r2SCAN with HSE06 band edges gives Te(Sb) in BaSbO2Cl (space group Cmcm) (remark: further charges may be stable) a ZPL energy for hole capture by the -1 charge state of 2.65 eV, a lattice reorganization energy λ (h⁺ capture, initial q = -1) of 1.64 eV, a ⟨ħω⟩ (h⁺ capture, initial q = -1) of 29 meV, a S (Huang–Rhys, lower bound) for h⁺ capture at q = -1 of 55.8, a classical hole capture barrier from the configuration coordinate diagram (initial charge -1) of 0.15 eV and a peak emission energy E_em for hole capture at charge -1 (if radiative) of 1.00 eV.

r2SCAN with HSE06 band edges predicts that Tb(Mo) in MoTeO6 (space group R-3) has a ZPL energy for electron capture by the +2 charge state of 1.54 eV, a reorganization energy for electron capture by the q = +2 defect of 1.12 eV, an average vibrational quantum for electron capture by a centre of charge +2 of 57 meV and a classical energy barrier to non-radiative electron capture by the defect in charge state +2 of 0.04 eV.

r2SCAN with HSE06 band edges gives O(F) in Sr3B6O11F2 (space group P2_1) (Wyckoff position 2a (0.34, 0.44, 0.9)) a ZPL energy for electron capture by the 0 charge state of 5.15 eV, a reorganization energy for electron capture by the q = 0 defect of 2.23 eV and a peak photon energy emitted if electron capture by the 0 charge state is radiative of 2.92 eV.

r2SCAN with HSE06 band edges predicts that W(Te) in BaWTeO5F2 (space group P2_1/c) has a ZPL energy for hole capture by the +1 charge state of 3.21 eV, a lattice reorganization energy λ (h⁺ capture, initial q = +1) of 0.99 eV, a ⟨ħω⟩ (h⁺ capture, initial q = +1) of 78 meV, a S (Huang–Rhys, lower bound) for h⁺ capture at q = +1 of 12.7, a classical hole capture barrier from the configuration coordinate diagram (initial charge +1) of 1.26 eV and a peak emission energy E_em for hole capture at charge +1 (if radiative) of 2.23 eV.

r2SCAN with HSE06 band edges predicts that Zr(Hf) in rutile HfO2 (remark: further charges may be stable) has a ZPL energy for hole capture by the -2 charge state of 5.21 eV, a lattice reorganization energy λ (h⁺ capture, initial q = -2) of 1.09 eV, a ⟨ħω⟩ (h⁺ capture, initial q = -2) of 53 meV, a S (Huang–Rhys, lower bound) for h⁺ capture at q = -2 of 20.5, a classical hole capture barrier from the configuration coordinate diagram (initial charge -2) of 3.90 eV and a peak emission energy E_em for hole capture at charge -2 (if radiative) of 4.12 eV.

r2SCAN with HSE06 band edges predicts that B(i) in 3C-SiC (space group F-43m) (remark: further charges may be stable) has a ZPL energy for hole capture by the +2 charge state of 1.39 eV.

r2SCAN with HSE06 band edges gives Pb vacancy in PbAs2O6 (space group P-31m) a ZPL energy for electron capture by the -1 charge state of 3.53 eV, a reorganization energy for electron capture by the q = -1 defect of 1.29 eV, an average vibrational quantum for electron capture by a centre of charge -1 of 63 meV, a lower limit of the Huang-Rhys parameter for electron capture at q = -1 of 20.5, a classical energy barrier to non-radiative electron capture by the defect in charge state -1 of 0.97 eV and a peak photon energy emitted if electron capture by the -1 charge state is radiative of 2.24 eV.

r2SCAN+rVV10 with HSE06 band edges predicts that V(Se) in gamma-GaSe (space group R3m) (Wyckoff position 3a (0, 0, 0.48)) (remark: further charges may be stable) has a ZPL energy for hole capture by the -1 charge state of 1.06 eV, a lattice reorganization energy λ (h⁺ capture, initial q = -1) of 0.38 eV, a ⟨ħω⟩ (h⁺ capture, initial q = -1) of 18 meV, a S (Huang–Rhys, lower bound) for h⁺ capture at q = -1 of 21.9, a classical hole capture barrier from the configuration coordinate diagram (initial charge -1) of 0.30 eV and a peak emission energy E_em for hole capture at charge -1 (if radiative) of 0.68 eV.

r2SCAN with HSE06 band edges gives Nb on Hf's site in tetragonal SrHfO3 (space group I4/mcm) (remark: further charges may be stable; The perfect crystal gains by a distortion that a defect or a carrier set off in another calculation, so it is probably unstable at 0 K, and these numbers are for the undistorted form) a ZPL energy for hole capture by the 0 charge state of 4.48 eV, a lattice reorganization energy λ (h⁺ capture, initial q = 0) of 1.01 eV, a ⟨ħω⟩ (h⁺ capture, initial q = 0) of 85 meV, a S (Huang–Rhys, lower bound) for h⁺ capture at q = 0 of 11.9, a classical hole capture barrier from the configuration coordinate diagram (initial charge 0) of 2.99 eV and a peak emission energy E_em for hole capture at charge 0 (if radiative) of 3.47 eV.

r2SCAN with HSE06 band edges gives H vacancy in SrNH (space group Pnma) a ZPL energy for electron capture by the 0 charge state of 2.00 eV, a reorganization energy for electron capture by the q = 0 defect of 0.77 eV, an average vibrational quantum for electron capture by a centre of charge 0 of 46 meV, a lower limit of the Huang-Rhys parameter for electron capture at q = 0 of 16.7, a classical energy barrier to non-radiative electron capture by the defect in charge state 0 of 0.49 eV and a peak photon energy emitted if electron capture by the 0 charge state is radiative of 1.23 eV.

DD-RSH-CAM predicts that Au(Si) in zinc-blende GeSi (space group F-43m) has a ZPL energy for hole capture by the -1 charge state of 0.61 eV, a lattice reorganization energy λ (h⁺ capture, initial q = -1) of 0.12 eV, a ⟨ħω⟩ (h⁺ capture, initial q = -1) of 30 meV, a peak emission energy E_em for hole capture at charge -1 (if radiative) of 0.49 eV and a free-to-bound emission linewidth at 300 K (hole capture in charge state -1) of 0.19 eV.

r2SCAN with HSE06 band edges gives V(H) in CdSO4·H2O (space group P2_1/c) (Wyckoff 4e, x = 0.43, y = 0.07, z = 0.3) a ZPL energy for electron capture by the 0 charge state of 3.94 eV, a reorganization energy for electron capture by the q = 0 defect of 1.38 eV, an average vibrational quantum for electron capture by a centre of charge 0 of 98 meV, a classical energy barrier to non-radiative electron capture by the defect in charge state 0 of 1.19 eV, a peak photon energy emitted if electron capture by the 0 charge state is radiative of 2.56 eV and an emission bandwidth at 300 K for electron capture by a center of charge 0 of 0.88 eV.

r2SCAN with HSE06 band edges predicts that a vanadium-on-zinc antisite defect in Zn4V2O9 (space group P2_1) (Wyckoff position 2a (0.28, 0.7, 0.39)) has a ZPL energy for hole capture by the +2 charge state of 2.01 eV, a lattice reorganization energy λ (h⁺ capture, initial q = +2) of 0.98 eV, a ⟨ħω⟩ (h⁺ capture, initial q = +2) of 77 meV, a S (Huang–Rhys, lower bound) for h⁺ capture at q = +2 of 12.8, a classical hole capture barrier from the configuration coordinate diagram (initial charge +2) of 0.27 eV and a peak emission energy E_em for hole capture at charge +2 (if radiative) of 1.02 eV.

r2SCAN with HSE06 band edges gives Hf(Mg) in MgO a ZPL energy for hole capture by the +1 charge state of 5.59 eV, a lattice reorganization energy λ (h⁺ capture, initial q = +1) of 1.28 eV, a ⟨ħω⟩ (h⁺ capture, initial q = +1) of 80 meV, a S (Huang–Rhys, lower bound) for h⁺ capture at q = +1 of 16.0, a classical hole capture barrier from the configuration coordinate diagram (initial charge +1) of 3.62 eV and a peak emission energy E_em for hole capture at charge +1 (if radiative) of 4.31 eV.

r2SCAN with HSE06 band edges gives Nb(Hf) in CaBi2HfO6 (space group R3) a ZPL energy for hole capture by the 0 charge state of 3.09 eV, a lattice reorganization energy λ (h⁺ capture, initial q = 0) of 1.58 eV, a ⟨ħω⟩ (h⁺ capture, initial q = 0) of 29 meV, a S (Huang–Rhys, lower bound) for h⁺ capture at q = 0 of 54.0, a classical hole capture barrier from the configuration coordinate diagram (initial charge 0) of 0.36 eV and a peak emission energy E_em for hole capture at charge 0 (if radiative) of 1.51 eV.

r2SCAN with HSE06 band edges predicts that tellurium-site vanadium in BaTe4O9 (space group C2/c) (Wyckoff position 8f (0.11, 0.17, 0.28)) has a ZPL energy for hole capture by the 0 charge state of 2.46 eV, a lattice reorganization energy λ (h⁺ capture, initial q = 0) of 1.23 eV, a ⟨ħω⟩ (h⁺ capture, initial q = 0) of 66 meV, a S (Huang–Rhys, lower bound) for h⁺ capture at q = 0 of 18.6, a classical hole capture barrier from the configuration coordinate diagram (initial charge 0) of 0.31 eV and a peak emission energy E_em for hole capture at charge 0 (if radiative) of 1.23 eV.

r2SCAN with HSE06 band edges predicts that Mg(Sn) in MgSn2O5 (space group Cmcm) (remark: further charges may be stable) has a ZPL energy for hole capture by the -1 charge state of 1.84 eV.

r2SCAN with HSE06 band edges predicts that a carbon-for-dysprosium substitution in cubic Dy2O3 (crystallographic site 24d, x/a = 0.28, y/b = 0, z/c = 0.25) (remark: further charges may be stable) has a ZPL energy for hole capture by the -3 charge state of 5.01 eV, a lattice reorganization energy λ (h⁺ capture, initial q = -3) of 1.38 eV, a ⟨ħω⟩ (h⁺ capture, initial q = -3) of 56 meV, a S (Huang–Rhys, lower bound) for h⁺ capture at q = -3 of 24.7, a classical hole capture barrier from the configuration coordinate diagram (initial charge -3) of 2.39 eV and a peak emission energy E_em for hole capture at charge -3 (if radiative) of 3.63 eV.

r2SCAN with HSE06 band edges gives Fe on V's site in beta-AgVO3 (space group Cm) (site 2a at 0.42 0 0.64) (remark: further charges may be stable) a ZPL energy for hole capture by the -1 charge state of 1.49 eV.

r2SCAN with HSE06 band edges predicts that Fe on Te's site in γ-TeO2 (space group P212121) has a ZPL energy for electron capture by the 0 charge state of 2.98 eV, a reorganization energy for electron capture by the q = 0 defect of 1.28 eV, an average vibrational quantum for electron capture by a centre of charge 0 of 76 meV, a peak photon energy emitted if electron capture by the 0 charge state is radiative of 1.70 eV and an emission bandwidth at 300 K for electron capture by a center of charge 0 of 0.78 eV.

r2SCAN with HSE06 band edges gives Nb(i) in m-LaNbO4 a ZPL energy for electron capture by the +5 charge state of 2.78 eV, a reorganization energy for electron capture by the q = +5 defect of 0.85 eV, an average vibrational quantum for electron capture by a centre of charge +5 of 65 meV, a lower limit of the Huang-Rhys parameter for electron capture at q = +5 of 13.0, a classical energy barrier to non-radiative electron capture by the defect in charge state +5 of 1.10 eV and a peak photon energy emitted if electron capture by the +5 charge state is radiative of 1.93 eV.

DD-RSH-CAM gives V(O) in C-type Y2O3 a ZPL energy for hole capture by the +1 charge state of 4.03 eV.

r2SCAN with HSE06 band edges predicts that V(C) in Mg2B24C (space group P-4n2) has a ZPL energy for hole capture by the -2 charge state of 2.16 eV, a lattice reorganization energy λ (h⁺ capture, initial q = -2) of 0.34 eV, a ⟨ħω⟩ (h⁺ capture, initial q = -2) of 65 meV, a peak emission energy E_em for hole capture at charge -2 (if radiative) of 1.82 eV and a free-to-bound emission linewidth at 300 K (hole capture in charge state -2) of 0.38 eV.

r2SCAN with HSE06 band edges gives interstitial Bi in Bi2O2(SO4) (space group C2/c) a ZPL energy for electron capture by the +2 charge state of 2.32 eV, a reorganization energy for electron capture by the q = +2 defect of 0.77 eV, an average vibrational quantum for electron capture by a centre of charge +2 of 52 meV, a peak photon energy emitted if electron capture by the +2 charge state is radiative of 1.55 eV and an emission bandwidth at 300 K for electron capture by a center of charge +2 of 0.54 eV.